At the MACE-MPA-0 (machine-learned potential) level, FeCo3 (P-6m2) shows a V/N of 11.3 A^3/atom.